r2SCAN run on Hf2O8TiZr (Cmm2) finished: volume = 12.1 Å³ per atom
PBEsol run on AuAlO2 (Pna21) finished: formation energy = -1.62 eV per atom
AM05 run on InAl2P3 (Imm2), at 1 GPa finished: theoretical band gap = 1.46 eV
MACE-MPA-0 (machine-learned potential) run on Ag2InGaS4 (I-4) (remark: without LO-TO splitting) finished: highest zone-center phonon = 313 cm⁻¹
r2SCAN run on Ga3InP2Sb2 (P-4m2), biaxially strained by -2% in the (001) plane finished: lowest optical phonon at the zone centre (negative if imaginary) = 50.95 cm⁻¹
r2SCAN run on dilanthanum trisulfide (P-3m1) finished: static dielectric constant = 18.7; vs experiment: La2S3 (γ, Th3P4-defect structure, I-43d): static permittivity = 17.2
rev-vdW-DF2 run on AsB4PSb2 (Pmm2), under 6 GPa finished: volume = 14.7 Å³ per atom
HSE06 run on AsNaZn (P63mc) finished: theoretical smallest direct gap = 1.030 eV
HSE06+D3(BJ) run on 3R-moly disulfide, biaxially strained by -2.4% in the (0001) plane finished: theoretical smallest direct gap = 2.554 eV
r²SCAN+D4 run on Ga4PAsSb2 (Amm2) finished: electron effective mass = 0.06 electron masses
HSE06 run on Fe2NbZr (P4/mmm) finished: density of states within about 0.2 eV of the Fermi level = 0.635 states/eV per atom, spin polarisation near the Fermi level = -24.59 %, largest spin moment on one atom = 2.981 μB
PBEsol run on Cs3FH2 (Immm) finished: formation energy = -1.02 eV per atom
r2SCAN run on BaMnOSb2Ti (Pmmm) finished: theoretical band gap = 0.00 eV
r2SCAN run on trilithium tantalate (C2/m), biaxially strained by +2% in the (001) plane (remark: without LO-TO splitting) finished: highest zone-center phonon = 762 cm⁻¹
r2SCAN run on AuB4 (R-3m) finished: density = 9.072 g/cm³, mean distance to the nearest neighbour = 1.841 Å, lattice constant a = 2.929 Å, lattice constant c = 17.75 Å, mean distance from the Au site to its 8 nearest neighbours = 2.438 Å
PBEsol run on Mg4S7SeZn4 (P3m1) (remark: without LO-TO splitting) finished: highest zone-center phonon = 404 cm⁻¹
r2SCAN run on Cu2MgSeSiTe3 (Cm) finished: lowest optical phonon at the zone centre (negative if imaginary) = 52.84 cm⁻¹
PBEsol run on BeCd5Se2Te4 (P3m1) finished: formation energy = -0.39 eV per atom
TPSS run on HfIn3N4 (Pm-3m), +0.8% biaxial strain in the (110) plane finished: theoretical band gap = 0.00 eV
PBEsol run on Ba2AgAuO4 (C2/m), on the lattice of Sr2AgAuO4 finished: lowest optical phonon at the zone centre (negative if imaginary) = 27.87 cm⁻¹, mean electronic relative permittivity = 6.240, long-wavelength refractive index (mean over directions) = 2.498
LDA run on AgCd2Sc (Fm-3m), same cell size and shape as ScAgZn2 finished: lowest optical phonon at the zone centre (negative if imaginary) = 169.8 cm⁻¹
optB88-vdW run on CaYB4 (P6/mmm) finished: volume = 12.2 Å³ per atom
MACE-MPA-0 (machine-learned potential) run on Sr2TiSnO6 (I4/m) finished: volume = 12.9 Å³ per atom
r2SCAN run on As4B2Ga3Sb (Cm) finished: theoretical smallest direct gap = 0.363 eV
r2SCAN run on Nb3ZnPt4 (I4/mmm) finished: density of states within about 0.4 eV of the Fermi level = 0.636 states/eV per atom, highest zone-centre vibration of the computed cell = 238.0 cm⁻¹, energy of mixing from NbPt and ZnPt in the P4/mmm structure = 130.0 meV/atom
HSE06 run on In2Ga3P3Te3 (Pmm2) (remark: doubtful: it includes the strain energy of another functional's geometry) finished: formation energy = -0.40 eV per atom
RPA@r²SCAN run on O6Sn2Ti (P-31m) finished: formation energy = -2.20 eV per atom
mBEEF run on ordered Mo0.25W0.75N (Amm2) (remark: doubtful: it includes the strain energy of another functional's geometry) finished: formation energy = -0.07 eV per atom
PBEsol run on MgCdZn4O6 (P3m1) (remark: without LO-TO splitting) finished: highest zone-center phonon = 597 cm⁻¹
PBEsol run on Au4PdSn (C2/m), biaxially strained by +2.25% in the (010) plane (remark: without LO-TO splitting) finished: highest zone-center phonon = 143 cm⁻¹
r2SCAN run on Au2S2SiTe2Zn (C2) finished: hole mass (harmonic mean over directions) = 0.791 m_e
GAM run on Sr3Mg2As4 (C2/m) finished: formation energy = -0.50 eV per atom